Calculated properties

diffusion of the pair of substitutional Cl and a vacancy on Ru sites along the Σ5 (210)[001] symmetric tilt grain boundary in CsCl-type RuAl / RPBE (remark: not checked against measurements) / energy change on moving the defect from bulk RuAl to the boundary (negative if energetically favourable) -1.57 eV